A surface Ge atom (bonded to 3 Ge, and to N of the adsorbate; 0.5 Å below the adsorbate-free surface's top heavy atom) beside intact adsorbed trisilylamine on bare Ge(100), with buckled dimers (p(2×2)) (coverage 0.78 per nm²) was studied in r2SCAN+rVV10 (remark: at best metastable, as a reacted form is lower), where its min. Ge-Ge bond distance equals 2.49 angstrom, its longest Ge–Ge bond equals 2.57 angstrom and its interatomic distance of the Ge-N bond (substrate to adsorbate) equals 2.21 angstrom.